Computed values

vdW-DF3-opt2 gives CsIrTe2 (No. 194) a ΔHf of -0.48 eV atom⁻¹.
LAK predicts that ReMoSSe3 (P3m1) (remark: doubtful: it includes the strain energy of another functional's geometry) has a ΔHf of -0.40 eV atom⁻¹.
r2SCAN+D3(BJ)-ATM gives BaSrIn4O8 (No. 162) a ΔHf of -2.04 eV atom⁻¹.
SevenNet-l3i5 (machine-learned potential) predicts that ZrCo2BSi (No. 107) has a ΔHf of -0.73 eV atom⁻¹.
r2SCAN-L predicts that BaLaZn2In2 (P-3m1) has a ΔHf of -0.50 eV atom⁻¹.
AM05 predicts that Mg3Zr2TiN6 (No. 12) (remark: doubtful: it includes the strain energy of another functional's geometry) has a ΔHf of -1.58 eV atom⁻¹.
DFT (PBEsol) predicts that TiZrPtS6 (No. 156) (remark: doubtful: it includes the strain energy of another functional's geometry) has a ΔHf of -1.10 eV atom⁻¹.
r2SCAN+D3(BJ) predicts that Cd5OSe4 (I-4m2) has a ΔHf of -0.78 eV atom⁻¹.
hybrid DFT (HSE06) gives TaNbTi2C2 (P3m1) (remark: doubtful: it includes the strain energy of another functional's geometry) a ΔHf of -0.71 eV atom⁻¹.
DFT (LDA) predicts that MnPtCu2 (No. 139) (remark: doubtful: it includes the strain energy of another functional's geometry) has a ΔHf of -0.02 eV atom⁻¹.
SCAN gives Ta2TiB6 (No. 191) a ΔHf of -0.81 eV atom⁻¹.
rVV10 predicts that LiScI4 (No. 10) has a ΔHf of -1.58 eV atom⁻¹.